DFT results

PBE predicts that SnGeSi2O8 in C2 (+2% equibiaxial strain in (010), other strain components zero) has an energy relative to the unstrained structure of 0.943 meV/atom and a direction-averaged in-plane stress σip (positive for tension) of 0.806 GPa.
PET-OMat-S (machine-learned potential) predicts that the hafnium niobium nitride HfNb3N4 in Imm2 ((100) biaxial strain, ε = +1%) has an energy relative to the unstrained structure of 4.035 meV/atom and a direction-averaged in-plane stress σip (positive for tension) of 5.754 GPa.